{"compound": "single-silanol-terminated (101) surface of α-cristobalite SiO2 with a hydroxyl density of 4.9 nm⁻²", "system": "etch step (*O)3SiCl + HF(g) + H2O(g) → (*O)2SiClF + *OH + H2O(g) (HF breaking the Si-O back bond, with H2O as the proton's relay), cell area 1.63 nm²", "method": "r²SCAN+rVV10", "Si-F distance at the transition state (a bond that the reaction forms) [Å]": 1.71, "O-H distance at the transition state (a bond that the reaction forms, shorter of two) [Å]": 0.99, "O-H distance at the transition state (a bond that the reaction forms, longer of two) [Å]": 1.86, "scissile F–H bond length in the transition structure [Å]": 1.69, "scissile O–H bond length in the transition structure [Å]": 1.00, "scissile Si–O bond length in the transition structure [Å]": 1.76}